DFT results

Formula	Case	Functional	Remark	Principal ⁷³Ge hyperfine value (smallest in size) [MHz]	Principal ⁷³Ge hyperfine value (middle in size) [MHz]	Principal ⁷³Ge hyperfine value (largest in size) [MHz]
Ge	vacancy-F pair ($\mathrm{V_{Ge}}$–$\mathrm{F_{i}}$), at the measured lattice, charge -1, spin 1, about Cs symmetry, nucleus: Ge with 4 Ge at 2.45 to 2.53 Å, 4.39 Å from the atom with the most spin, mean of 2 alike	HSE06	the ground state is unsure; probably depends on the cell's size; the isotropic part lacks core polarization	-14.6	-15.0	-18.4